DFT results

rhombohedral K$_4$Ru(NO$_2$)$_6$ in #148 by DFT-r2SCAN → in-plane (ab) electron effective mass 14 m_0, m$_e$*[001] 7.5 m_0
triclinic C$_{12}$H$_8$AgF$_6$N$_6$P in #2 by r2SCAN+rVV10 → b-axis electron effective mass 0.73 m_0, electron effective mass along a direction 3° from [100] 7.8 m_0
C14H10BrNS in P-1 by r2SCAN+rVV10 → electron effective mass along a direction 20° from [100] 2.0 m_0, electron effective mass m$_e$* (20° off the b-axis) 3.2 m_0, effective electron mass along c* 9.1 m_0
orthorhombic Ag$_8$SiS$_6$ by DFT-r2SCAN → electron effective mass m$_e$* along the a direction 0.24 m_0, m$_e$*[001] 0.25 m_0, b-axis electron effective mass 0.27 m_0
monoclinic YAgW$_2$O$_8$ in #13 by DFT-r2SCAN → b-axis electron effective mass 1.8 m_0, electron mass 3° off the c-axis 2.4 m_0, effective mass of electrons at an angle of 3° to the normal of the (100) plane 4.9 m_0
Sr(OH)Br·4H2O in P-1 by r2SCAN+rVV10 → electron effective mass at 18° from [101] 0.42 m_0, electron effective mass at 3° from [10$\bar{1}$] 0.45 m_0, conduction-band effective mass 4° off the ac-plane normal 0.57 m_0
POF3 in P-3m1 by r2SCAN+rVV10 → in-plane (ab) electron effective mass 0.64 m_0, m$_e$*[001] 0.65 m_0
RbBiNb2O7 in Pmc21 by DFT-r2SCAN → m$_e$*[001] 0.52 m_0, b-axis electron effective mass 0.67 m_0
FrNiNbO2F4 in C2 by r2SCAN+U → effective mass of electrons normal to the (100) plane 0.69 m_0, b-axis electron effective mass 18 m_0, m$_e$*[001] 38 m_0
NaCa2ReN4 in Pmn21 by DFT-r2SCAN → b-axis electron effective mass 1.7 m_0, m$_e$*[001] 2.2 m_0, electron effective mass m$_e$* along the a direction 5.1 m_0
C8H6O5Zn in Pca21 by r2SCAN+rVV10 → m$_e$*[001] 3.0 m_0, b-axis electron effective mass 5.0 m_0, electron effective mass m$_e$* along the a direction 6.4 m_0
orthorhombic ZnSnP$_{14}$ in #62 by DFT-r2SCAN → b-axis electron effective mass 0.56 m_0, m$_e$*[001] 1.6 m_0, electron effective mass m$_e$* along the a direction 3.0 m_0
trigonal SrBiTaO$_6$ in #163 by DFT-r2SCAN → in-plane (ab) electron effective mass 0.47 m_0, m$_e$*[001] 8.6 m_0
RbNaTlF3 in P21/m by DFT-r2SCAN → b-axis electron effective mass 0.23 m_0, electron effective mass m$_e$* along the a direction 2.3 m_0, effective electron mass along c* 42 m_0
rhombohedral EuTi(BO$_3$)$_2$ in #148 by DFT-r2SCAN → in-plane (ab) electron effective mass 3.8 m_0, m$_e$*[001] 3.1 m_0
Li7P3S11 in P-1 by DFT-r2SCAN → effective mass of electrons at an angle of 23° to the normal of the (100) plane 1.2 m_0, electron effective mass at 12° from [011] 1.6 m_0, electron effective mass at 13° from [110] 4.1 m_0
triclinic C$_{40}$H$_{24}$S$_2$ in #2 by r2SCAN+rVV10 → electron effective mass m$_e$* (8° off the b-axis) 0.46 m_0, effective mass of electrons at an angle of 24° to the normal of the (100) plane 4.1 m_0, electron mass 13° off the ab-plane normal 20 m_0
monoclinic Li$_2$CaGeBr$_6$ in #15 by r2SCAN+rVV10 → electron effective mass at 2° from [10$\bar{1}$] 0.52 m_0, b-axis electron effective mass 6.1 m_0, electron mass 25° off the ab-plane normal 9.0 m_0
orthorhombic K$_2$FeC$_4$O$_4$ in #70 by DFT-r2SCAN → electron effective mass m$_e$* along the a direction 4.0 m_0, m$_e$*[001] 5.1 m_0, b-axis electron effective mass 15 m_0
monoclinic PbFeO$_4$ in #13 by r2SCAN+U → electron effective mass at 10° from [101] 1.3 m_0, b-axis electron effective mass 1.5 m_0, electron effective mass at 16° from [10$\bar{1}$] 2.9 m_0
monoclinic Ca$_3$MgSi$_2$O$_8$ in #15 by DFT-r2SCAN → electron effective mass along a direction 3° from [100] 0.48 m_0, b-axis electron effective mass 0.50 m_0, electron mass 3° off the ab-plane normal 0.56 m_0
monoclinic RuOsSb$_4$ in #10 by DFT-r2SCAN → effective mass of electrons at an angle of 7° to the normal of the (100) plane 0.51 m_0, b-axis electron effective mass 0.66 m_0, electron mass 7° off the c-axis 1.7 m_0
rhombohedral KAcPo$_2$ in #166 by r2SCAN+rVV10 → in-plane (ab) electron effective mass 0.42 m_0, m$_e$*[001] 0.61 m_0
monoclinic Cs$_3$HoTm$_2$Se$_6$ in #12 by r2SCAN+rVV10 → b-axis electron effective mass 0.41 m_0, electron effective mass m$_e$* along the a direction 0.41 m_0, effective electron mass along c* 0.54 m_0